DFT results

r²SCAN run on a-Ga-Zn-O (cation ratio Ga:Zn = 5:1), Ga atom (bonded to 5 O; 3.93 Å from the defect) at an O vacancy (charge 0; the missing O was bonded to 3 Ga; nearest metals Ga at 1.5 Å, Ga at 1.7 Å, Ga at 2.4 Å, Ga at 3.1 Å and Ga at 3.4 Å) (remark: such values missed their lab check; a learned potential made the glass) finished: nuclear quadrupole coupling constant C_Q of ⁷¹Ga = -27.5 MHz, EFG asymmetry parameter η = 0.10
LAK on r2SCAN geometries run on Ga₂O₃ in the amorphous phase, Ga atom (bonded to 5 O; 3.68 Å from the defect) at an O vacancy with one H 2.1 Å away (charge -1; as H on metal; the missing O was bonded to 3 Ga; the metals nearest to the vacant site are Ga at 1.4 Å, Ga at 1.6 Å, Ga at 2.2 Å, Ga at 3.2 Å and Ga at 3.6 Å) (remark: such values missed their lab check; a learned potential made the glass; metals trap two of the electrons) finished: nuclear quadrupole coupling constant C_Q of ⁷¹Ga = 11.4 MHz